Simulation summary

CsYSnCl₆ (cesium yttrium tin chloride) in No. 149, (112̄0) face, film thickness 10.8 Å by PBEsol => theoretical band gap 3.7 eV